We ran DFT (r2SCAN) on MgZrAg in P4/nmm and found that its bulk modulus is 74 GPa.
When Au2RuY5 in Pbam is calculated with DFT (r2SCAN), the states at the Fermi level per eV per atom of its element (Y 4d) is 0.81, the states at the Fermi level per eV per atom of its element (Ru 4d) is 0.19 and the states at the Fermi level per eV per atom of its element (Au 5d) is 0.062.
When F10SrTe2 in C2/c is calculated with r2SCAN+rVV10, the elastic constant (C46) is 9.1 GPa.
We ran DFT (r2SCAN) on Ca2IrRuSi2 in P-4m2 and found that its theoretical band gap is 0.00 eV.
We ran DFT (r2SCAN) on Ni4Zn in R-3m and found that its electrons per atom (filled shells, Ni 3d) is 8.8, its band centre from the Fermi level (filled shells, Ni 3d) is -2.25 eV, its electrons per atom (filled shells, Zn 3d) is 10 and its band centre from the Fermi level (filled shells, Zn 3d) is -8.01 eV.
When B2F8NaRb in R-3m is calculated with DFT (r2SCAN), the electrons per atom (filled shells, Rb 4p) is 6.0, the band centre from the valence band top (filled shells, Rb 4p) is -5.84 eV, the electrons per atom (filled shells, B 2p) is 0.8, the band centre from the valence band top (filled shells, B 2p) is -3.97 eV, the electrons per atom (filled shells, F 2p) is 5.6 and the band centre from the valence band top (filled shells, F 2p) is -1.76 eV.
When GeHfPt2 in Cmcm is calculated with DFT (r2SCAN), the absorption of a small sphere in water (400 to 700 nm) is 9.9 μm²/μm³ and the absorption of a small sphere in water (700 to 1350 nm) is 5.5 μm²/μm³.
We ran DFT (r2SCAN) on AcCsF6Rb2 in C2/m and found that its nearest neighbours (Ac–F) is 2.41 Å, its nearest neighbours (Rb–F) is 2.75 Å and its nearest neighbours (Cs–F) is 2.91 Å.
When AgAuLaSr in Amm2 is calculated with DFT (r2SCAN), the wavelength (dip in reflectance) is 480 nm and the reflectance (dip in reflectance) is 46 %.
We ran DFT (r2SCAN) on InMgNi in Fddd and found that its permittivity at 633 nm (ε1) is -3.2 and its permittivity at 633 nm (ε2) is 18.
We ran DFT (r2SCAN) on Ba2Al7Sn in P-4m2 and found that its shear modulus is 36.5 GPa, its Young's modulus is 88.9 GPa, its Poisson ratio is 0.22, its density is 3.93 g/cm³, its hydrostatic bulk modulus is 52.4 GPa and its universal anisotropy index is 0.54.
We ran DFT (r2SCAN) on Cu6GaGe in Pmm2 and found that its quadrupole coupling size (Ge) is 9.30 MHz and its highest NQR line (Ge) is 1.52 MHz.
We ran DFT (r2SCAN) on As4Ni2Sr3Zn2 in P-3m1 and found that its magnetisation is 0.026 T and its spin polarisation at Fermi level is -58 %.
We ran DFT (r2SCAN) on As3Rh4ScSr2 in P-4m2 and found that its wavelength (dip in reflectance) is 560 nm and its reflectance (dip in reflectance) is 41 %.
When Br6Cu2Mo in C2/m is calculated with r2SCAN+U+rVV10, the quadrupole coupling size (Mo) is 0.313 MHz and the highest NQR line (Mo) is 0.085 MHz.
We ran r2SCAN+rVV10 on GeS3Tl2 in P-1 and found that its electron mass (at 14° from [01−1]) is 0.30 m_e, its electron mass (at 2° from [1−1−1]) is 0.68 m_e and its electron mass (at 9° from a) is 0.91 m_e.
When Ba2BiInSb in P21/m is calculated with r2SCAN+rVV10, the volume is 39.2 Å³ per atom.
We ran r2SCAN+rVV10 shifted to the HSE06 gap on C20H24CoN14O4 in P-1 and found that its onset of direct absorption at 1 per μm is 5.42 eV, its theoretical onset above band gap is 1.08 eV, its onset of direct absorption at 10 per μm is 6.51 eV, its direct absorption at 589 nm is 0.00 per μm and its efficiency of an ideal solar cell 0.5 μm thick by direct absorption is 0.0 %.
When AlCoU in P-62m is calculated with DFT (r2SCAN), the interband ε2 (3 eV) is 19 and the interband ε2 (5 eV) is 9.5.
We ran DFT (r2SCAN) on Ga6La2Pt3 in P-62m and found that its interband ε2 (3 eV) is 11 and its interband ε2 (5 eV) is 8.8.
We ran DFT (r2SCAN) on Sr10Si10O in Immm and found that its resistivity times mean free path along worst axis is 135 ×10⁻¹⁶ Ω m².
When Ni10Si2Y in P4/nmm is calculated with DFT (r2SCAN), the magnetic moment is 0.00 μB per atom.
When Au2Ga2Mg2Sr in R-3m is calculated with DFT (r2SCAN), the mean Bader charge (Sr) is 1.42 e, the mean Bader charge (Mg) is 1.55 e, the mean Bader charge (Au) is -2.09 e and the mean Bader charge (Ga) is -0.17 e.
We ran DFT (r2SCAN) on CoLa2Mg in P4/mmm and found that its states at the Fermi level is 0.64 per eV per atom.
When Ni5PdTe8 in F-43m is calculated with DFT (r2SCAN), the plasma frequency is 3.55 eV, the rms Fermi velocity is 4.57 ×10⁵ m/s, the resistivity times mean free path is 20.2 ×10⁻¹⁶ Ω m² and the spin polarisation of current is 13 %.
When RbInW2O8 in P-3m1 is calculated with DFT (r2SCAN), the quadrupole coupling size (In) is 37.1 MHz, the highest NQR line (In) is 6.18 MHz, the field gradient Vzz (W) is 3.82 ×10²¹ V/m² and the field gradient's asymmetry (W) is 0.00.
When B2NpPt6 in P6/mmm is calculated with DFT (r2SCAN), the plasma frequency is 4.49 eV, the rms Fermi velocity is 6.05 ×10⁵ m/s, the resistivity times mean free path is 15.6 ×10⁻¹⁶ Ω m², the lowest plasma frequency is 4.28 eV, the highest plasma frequency is 4.59 eV and the resistivity times mean free path along best axis is 14.9 ×10⁻¹⁶ Ω m².
We ran DFT (r2SCAN) on CuSb4Sc2 in P-4m2 and found that its states at the Fermi level is 0.37 per eV per atom.
When Ca5N2S2 in C2/m is calculated with DFT (r2SCAN), the elastic constant (C46) is 7.6 GPa.
When HfCoCuIn in F-43m is calculated with DFT (r2SCAN) (remark: metallic, and in good metals electrons carry most of the heat), the bulk over shear modulus is 1.90, the longitudinal sound speed is 4.63 km/s, the transverse sound speed is 2.57 km/s, the mean sound speed is 2.86 km/s, the Debye temperature is 340 K and the minimum lattice thermal conductivity is 0.86 W/(m K).
We ran r2SCAN+U+rVV10 shifted to the HSE06 gap on Cl5MoSTl2 in I4mm and found that its refractive index at long wavelengths is 2.32, its electronic permittivity is 5.40, its refractive index at 589 nm is 2.64, its birefringence at long wavelengths is 0.337, its birefringence at 589 nm is 0.664 and its onset of direct absorption at 1 per μm is 2.22 eV.
When IO2U in Cmcm is calculated with r2SCAN+rVV10, the electrons per atom (filled shells, I 5p) is 5.1 and the band centre from the valence band top (filled shells, I 5p) is -1.60 eV.